First-principles data

r²SCAN predicts that a F–Pt defect pair (F_{i}–Pt_{Si}) in diamond cubic silicon (minimum-energy configuration at every charge state) has a P_min (q = 0), lowest principal value of the elastic dipole tensor P_ij (P > 0 for expansion) of -1.4 eV, a second-largest principal component of the elastic dipole tensor for charge state 0 (positive if the defect expands the lattice) of 3.5 eV and an elastic dipole tensor, max. principal value (q = 0, > 0 for expansion) of 18.4 eV.